DFT results

Crystal & Space group & System & Method & Remark & Result \\
\hline
GaN & - & vacancy–Mn defect pair (VN–MnGa), charge +1, spin 2, about Cs symmetry, nucleus: Mn with 3 N at 1.92 to 1.93 Å, part of the defect and with the most spin & r2SCAN on HSE06 geometries & - & N↑ − N↓ in the atom's Voronoi cell 3.745 electrons \\
α-Al$_2$O$_3$ & - & Mo in an interstitial position (Mo$_\text{i}$), charge +1, spin 1/2, about Ci symmetry, nucleus: Al with 6 O at 1.83 to 2.00 Å, 2.85 Å from the atom with the most spin, mean of 2 alike & hybrid DFT (HSE06) & - & N↑ − N↓ in the atom's Voronoi cell 0.004 electrons; net p-electron spin within the atom's projector augmented-wave sphere -0.001 electrons; N$_d$↑ − N$_d$↓ in the atom's PAW sphere 0.001 electrons \\
cubic diamond (C) & - & substitutional Zr dopant (ZrC), charge -1, spin 1/2, about D2d symmetry, nucleus: C with 4 C at 1.53 to 1.57 Å, 2.96 Å from the atom with the most spin, mean of 8 alike & r2SCAN on HSE06 geometries & - & N↑ − N↓ in the atom's Voronoi cell 0.008 electrons \\
Si & - & Na–Au defect pair (Na$_\text{i}$–Au$_\text{Si}$), charge -1, spin 1/2, about C1 symmetry, nucleus: Si with 3 Si at 2.32 to 2.40 Å, 1 Au at 2.46 Å and 1 Na at 2.76 Å, 3.85 Å from the atom with the most spin & hybrid DFT (HSE06) & - & N↑ − N↓ in the atom's Voronoi cell 0.071 electrons; s-orbital spin population in the atom's PAW sphere 0.004 electrons; net p-electron spin within the atom's projector augmented-wave sphere 0.024 electrons; N$_d$↑ − N$_d$↓ in the atom's PAW sphere 0.002 electrons \\
hexagonal La$_2$O$_3$ & - & La-site Zn (ZnLa), charge +1, spin 1, about Cs symmetry, nucleus: La with 7 O at 2.34 to 2.80 Å, 2.76 Å from the atom with the most spin, mean of 2 alike & DD-PBE0 on HSE06 geometries & a lower, rearranged state exists & N↑ − N↓ in the atom's Voronoi cell -0.004 electrons \\
monoclinic HfO2 & P21/c & W on Hf's site next to a vacancy of O, charge -2, spin 1, on the O site with 3 Hf at a mean 2.08 Å, about C1 symmetry, nucleus: W with 4 O at 2.06 to 2.18 Å and 2 Hf at 2.75 to 2.77 Å, part of the defect and with the most spin & r2SCAN on HSE06 geometries & the ground state is unsure & N↑ − N↓ in the atom's Voronoi cell 1.257 electrons \\
AlN & - & O–Ge defect pair (ON–GeAl), charge +1, spin 1/2, about Cs symmetry, nucleus: Al with 4 N at 1.87 to 1.90 Å, 3.09 Å from the atom with the most spin, mean of 2 alike & DD-PBE0 on HSE06 geometries & this charge is never the stable one & N↑ − N↓ in the atom's Voronoi cell 0.012 electrons \\
α-quartz SiO$_2$ & - & P–Ga defect pair (PSi–GaSi), charge +1, spin 1/2, about C1 symmetry, nucleus: Ga with 4 O at 1.75 to 1.92 Å, part of the defect, 1.92 Å from the atom with the most spin & DD-PBE0 on HSE06 geometries & HSE06, which gave the structure, may spread the hole too far & N↑ − N↓ in the atom's Voronoi cell -0.007 electrons \\
HfSiO4 & I41/amd & Co on Hf's site, charge 0, spin 5/2, about Cs symmetry, nucleus: Hf with 8 O at 2.08 to 2.28 Å, 3.84 Å from the atom with the most spin & hybrid DFT (HSE06) & - & N↑ − N↓ in the atom's Voronoi cell -0.010 electrons; net p-electron spin within the atom's projector augmented-wave sphere -0.001 electrons; N$_d$↑ − N$_d$↓ in the atom's PAW sphere -0.010 electrons \\
m-ZrO$_2$ & - & Si–Cl defect pair (SiZr–ClO), charge 0, spin 1/2, on the O site with 3 Zr at a mean 2.09 Å, about C1 symmetry, nucleus: Zr with 7 O at 2.05 to 2.32 Å, 5.65 Å from the atom with the most spin & PBEsol on HSE06 geometries & this charge is never the stable one & N↑ − N↓ in the atom's Voronoi cell 0.012 electrons \\
rutile SnO$_2$ & P4$_2$/mnm & Sn-site Cr (CrSn), charge -1, spin 3/2, about D2h symmetry, nucleus: Sn with 6 O at 2.04 to 2.09 Å, 3.15 Å from the atom with the most spin, mean of 2 alike & r2SCAN on HSE06 geometries & - & N↑ − N↓ in the atom's Voronoi cell 0.007 electrons \\
4H-SiC & - & defect pair of Si-site vanadium and Si-site Be, 4H polytype, charge -2, spin 1/2, on the hexagonal site of Si and the quasi-cubic site of Si, about Cs symmetry, nucleus: Si with 4 C at 1.85 to 1.89 Å, 3.15 Å from the atom with the most spin, mean of 2 alike & hybrid DFT (HSE06) & - & N↑ − N↓ in the atom's Voronoi cell 0.006 electrons; s-orbital spin population in the atom's PAW sphere 0.002 electrons; net p-electron spin within the atom's projector augmented-wave sphere 0.003 electrons \\
InP & - & In-site Mn (MnIn), charge -1, spin 5/2, about Td symmetry, nucleus: P with 4 In at 2.56 Å, 10.55 Å from the atom with the most spin, mean of 12 alike & r2SCAN on HSE06 geometries & - & N↑ − N↓ in the atom's Voronoi cell 0.002 electrons \\
Ge & - & substitutional Cr dopant (CrGe), at the measured lattice, charge -1, spin 3/2, about C3v symmetry, nucleus: Ge with 4 Ge at 2.43 to 2.45 Å, 6.12 Å from the atom with the most spin, mean of 3 alike & hybrid DFT (HSE06) & may be spin-contaminated; sensitive to the k-mesh & N↑ − N↓ in the atom's Voronoi cell 0.004 electrons; s-orbital spin population in the atom's PAW sphere 0.002 electrons; net p-electron spin within the atom's projector augmented-wave sphere 0.001 electrons \\
HfZrO$_4$ & Pc & W–N defect pair (WHf–NO), polar orthorhombic phase, Hf and Zr in alternate (001) planes, charge -1, spin 1, on the O site with 2 Hf and 2 Zr at a mean 2.19 Å, about C1 symmetry, nucleus: Zr with 6 O at 2.07 to 2.27 Å and 1 N at 2.09 Å, 3.4 Å from the atom with the most spin & r2SCAN on HSE06 geometries & - & N↑ − N↓ in the atom's Voronoi cell 0.015 electrons \\
anatase TiO$_2$ & - & Ti-site Cr (CrTi), charge 0, spin 1, about C2v symmetry, nucleus: Ti with 6 O at 1.94 to 1.98 Å, 3.75 Å from the atom with the most spin, mean of 2 alike & DD-PBE0 on HSE06 geometries & - & N↑ − N↓ in the atom's Voronoi cell 0.004 electrons \\